DFT results

When MoI* → Mo* + I* on Si-terminated Mo5Si3(110) is calculated with rev-vdW-DF2, the Mo-I distance in the transition state (breaking bond) is 3.61 Å, the magnitude of the transition state's imaginary frequency (rigid slab) is 30 cm-1, the net Bader charge on the adsorbate in the transition state is -0.21 e and the zero-point correction to the forward barrier is -0.01 eV.